fergusonite LaNbO$_4$ [C2/c, #15] by PBEsol -> mean distance from La to its 8 nearest neighbours 2.482 Å